LiNaC2 in No. 44 was studied in DFT-PBE, where its energy of mixing from LiC and NaC in the Immm structure equals 62.76 meV/atom.